Simulation summary

[r2SCAN+rVV10] amorphous Ge30As25Se45 (remark: a learned potential made the glass): constant-volume specific heat (harmonic approximation, 100 K) = 0.220 J g⁻¹ K⁻¹, constant-volume specific heat (harmonic approximation, 150 K) = 0.267 J g⁻¹ K⁻¹, constant-volume specific heat (harmonic approximation, 200 K) = 0.290 J g⁻¹ K⁻¹, constant-volume specific heat (harmonic approximation, 250 K) = 0.303 J g⁻¹ K⁻¹, constant-volume specific heat (harmonic approximation, 300 K) = 0.310 J g⁻¹ K⁻¹, constant-volume specific heat (harmonic approximation, 400 K) = 0.318 J g⁻¹ K⁻¹
[r2SCAN+rVV10] amorphous C60H40 (density 1.812 g/cm³) (remark: a learned potential made the glass): constant-volume specific heat (harmonic approximation, 100 K) = 0.234 J g⁻¹ K⁻¹, constant-volume specific heat (harmonic approximation, 150 K) = 0.418 J g⁻¹ K⁻¹, constant-volume specific heat (harmonic approximation, 200 K) = 0.607 J g⁻¹ K⁻¹, constant-volume specific heat (harmonic approximation, 250 K) = 0.800 J g⁻¹ K⁻¹, constant-volume specific heat (harmonic approximation, 300 K) = 0.993 J g⁻¹ K⁻¹, constant-volume specific heat (harmonic approximation, 400 K) = 1.36 J g⁻¹ K⁻¹
[r2SCAN+rVV10] amorphous Ge14Te36S25Se25 (remark: a learned potential made the glass): constant-volume specific heat (harmonic approximation, 100 K) = 0.204 J g⁻¹ K⁻¹, constant-volume specific heat (harmonic approximation, 150 K) = 0.241 J g⁻¹ K⁻¹, constant-volume specific heat (harmonic approximation, 200 K) = 0.261 J g⁻¹ K⁻¹, constant-volume specific heat (harmonic approximation, 250 K) = 0.272 J g⁻¹ K⁻¹, constant-volume specific heat (harmonic approximation, 300 K) = 0.279 J g⁻¹ K⁻¹, constant-volume specific heat (harmonic approximation, 400 K) = 0.287 J g⁻¹ K⁻¹
[r2SCAN+rVV10] amorphous 80SnO2-12SiO2-8WO3 (mol%) (remark: a learned potential made the glass): constant-volume specific heat (harmonic approximation, 500 K) = 0.458 J g⁻¹ K⁻¹, constant-volume specific heat (harmonic approximation, 600 K) = 0.476 J g⁻¹ K⁻¹
[r²SCAN] amorphous W56N39Mo5 (remark: a learned potential made the glass): constant-volume specific heat (harmonic approximation, 100 K) = 0.0988 J g⁻¹ K⁻¹, constant-volume specific heat (harmonic approximation, 150 K) = 0.129 J g⁻¹ K⁻¹, constant-volume specific heat (harmonic approximation, 200 K) = 0.151 J g⁻¹ K⁻¹, constant-volume specific heat (harmonic approximation, 250 K) = 0.167 J g⁻¹ K⁻¹, constant-volume specific heat (harmonic approximation, 300 K) = 0.179 J g⁻¹ K⁻¹, constant-volume specific heat (harmonic approximation, 400 K) = 0.194 J g⁻¹ K⁻¹
[r2SCAN+rVV10] amorphous Al87La13 oxide (remark: a learned potential made the glass): constant-volume specific heat (harmonic approximation, 100 K) = 0.205 J g⁻¹ K⁻¹, constant-volume specific heat (harmonic approximation, 150 K) = 0.342 J g⁻¹ K⁻¹, constant-volume specific heat (harmonic approximation, 200 K) = 0.461 J g⁻¹ K⁻¹, constant-volume specific heat (harmonic approximation, 250 K) = 0.559 J g⁻¹ K⁻¹, constant-volume specific heat (harmonic approximation, 300 K) = 0.635 J g⁻¹ K⁻¹, constant-volume specific heat (harmonic approximation, 400 K) = 0.740 J g⁻¹ K⁻¹
[r2SCAN+rVV10] amorphous Ge18Se29Te27S26 (remark: a learned potential made the glass): constant-volume specific heat (harmonic approximation, 100 K) = 0.210 J g⁻¹ K⁻¹, constant-volume specific heat (harmonic approximation, 150 K) = 0.252 J g⁻¹ K⁻¹, constant-volume specific heat (harmonic approximation, 200 K) = 0.274 J g⁻¹ K⁻¹, constant-volume specific heat (harmonic approximation, 250 K) = 0.287 J g⁻¹ K⁻¹, constant-volume specific heat (harmonic approximation, 300 K) = 0.295 J g⁻¹ K⁻¹, constant-volume specific heat (harmonic approximation, 400 K) = 0.304 J g⁻¹ K⁻¹
[r2SCAN+rVV10] amorphous Sb18As8Te47Se27 (remark: a learned potential made the glass): constant-volume specific heat (harmonic approximation, 500 K) = 0.226 J g⁻¹ K⁻¹, constant-volume specific heat (harmonic approximation, 600 K) = 0.227 J g⁻¹ K⁻¹
[r2SCAN+rVV10] amorphous 40.8La2O3-59.2BaO (mol%) (remark: a learned potential made the glass): constant-volume specific heat (harmonic approximation, 500 K) = 0.343 J g⁻¹ K⁻¹, constant-volume specific heat (harmonic approximation, 600 K) = 0.348 J g⁻¹ K⁻¹
[r2SCAN+rVV10] amorphous 76.5SiO2-12.3Al2O3-7.4B2O3-3.7P2O5 (mol%) (remark: a learned potential made the glass): constant-volume specific heat (harmonic approximation, 500 K) = 0.996 J g⁻¹ K⁻¹, constant-volume specific heat (harmonic approximation, 600 K) = 1.06 J g⁻¹ K⁻¹
[r2SCAN+rVV10] amorphous Sb54Ge13Te33 (remark: a learned potential made the glass): constant-volume specific heat (harmonic approximation, 100 K) = 0.174 J g⁻¹ K⁻¹, constant-volume specific heat (harmonic approximation, 150 K) = 0.193 J g⁻¹ K⁻¹, constant-volume specific heat (harmonic approximation, 200 K) = 0.201 J g⁻¹ K⁻¹, constant-volume specific heat (harmonic approximation, 250 K) = 0.205 J g⁻¹ K⁻¹, constant-volume specific heat (harmonic approximation, 300 K) = 0.207 J g⁻¹ K⁻¹, constant-volume specific heat (harmonic approximation, 400 K) = 0.210 J g⁻¹ K⁻¹
[r2SCAN+rVV10] amorphous 57.8SnO2-11.1In2O3-20WO3-11.1ZnO (mol%) (remark: a learned potential made the glass): constant-volume specific heat (harmonic approximation, 100 K) = 0.161 J g⁻¹ K⁻¹, constant-volume specific heat (harmonic approximation, 150 K) = 0.232 J g⁻¹ K⁻¹, constant-volume specific heat (harmonic approximation, 200 K) = 0.287 J g⁻¹ K⁻¹, constant-volume specific heat (harmonic approximation, 250 K) = 0.329 J g⁻¹ K⁻¹, constant-volume specific heat (harmonic approximation, 300 K) = 0.359 J g⁻¹ K⁻¹, constant-volume specific heat (harmonic approximation, 400 K) = 0.400 J g⁻¹ K⁻¹
[r²SCAN] amorphous Co61B34W5 (remark: a learned potential made the glass): constant-volume specific heat (harmonic approximation, 500 K) = 0.471 J g⁻¹ K⁻¹, constant-volume specific heat (harmonic approximation, 600 K) = 0.483 J g⁻¹ K⁻¹
[r²SCAN] amorphous Co63Fe26B11 (remark: a learned potential made the glass): constant-volume specific heat (harmonic approximation, 100 K) = 0.233 J g⁻¹ K⁻¹, constant-volume specific heat (harmonic approximation, 150 K) = 0.322 J g⁻¹ K⁻¹, constant-volume specific heat (harmonic approximation, 200 K) = 0.372 J g⁻¹ K⁻¹, constant-volume specific heat (harmonic approximation, 250 K) = 0.402 J g⁻¹ K⁻¹, constant-volume specific heat (harmonic approximation, 300 K) = 0.420 J g⁻¹ K⁻¹, constant-volume specific heat (harmonic approximation, 400 K) = 0.441 J g⁻¹ K⁻¹
[r2SCAN+rVV10] amorphous Ge7Se55Te38 (remark: a learned potential made the glass): constant-volume specific heat (harmonic approximation, 100 K) = 0.198 J g⁻¹ K⁻¹, constant-volume specific heat (harmonic approximation, 150 K) = 0.225 J g⁻¹ K⁻¹, constant-volume specific heat (harmonic approximation, 200 K) = 0.238 J g⁻¹ K⁻¹, constant-volume specific heat (harmonic approximation, 250 K) = 0.244 J g⁻¹ K⁻¹, constant-volume specific heat (harmonic approximation, 300 K) = 0.248 J g⁻¹ K⁻¹, constant-volume specific heat (harmonic approximation, 400 K) = 0.252 J g⁻¹ K⁻¹
[r2SCAN+rVV10] amorphous Si70Sr24Al6 oxynitride with 68% N (remark: a learned potential made the glass): constant-volume specific heat (harmonic approximation, 100 K) = 0.202 J g⁻¹ K⁻¹, constant-volume specific heat (harmonic approximation, 150 K) = 0.319 J g⁻¹ K⁻¹, constant-volume specific heat (harmonic approximation, 200 K) = 0.421 J g⁻¹ K⁻¹, constant-volume specific heat (harmonic approximation, 250 K) = 0.508 J g⁻¹ K⁻¹, constant-volume specific heat (harmonic approximation, 300 K) = 0.579 J g⁻¹ K⁻¹, constant-volume specific heat (harmonic approximation, 400 K) = 0.685 J g⁻¹ K⁻¹